Calculated properties

formula & space group & theory & remark & ΔH$_{mix}$ relative to In$_{3}$P$_{2}$As (Cm) and Al$_{3}$P$_{2}$As (Cm) [meV per atom] \\
\hline
Al$_{5}$As$_{2}$InP$_{4}$ & Cm, #8 & HSE06 & doubtful: it includes the strain energy of another functional's geometry & 13.84 \\
AlAsIn$_{2}$P$_{2}$ & Cm, #8 & HSE06 & doubtful: it includes the strain energy of another functional's geometry & 11.86 \\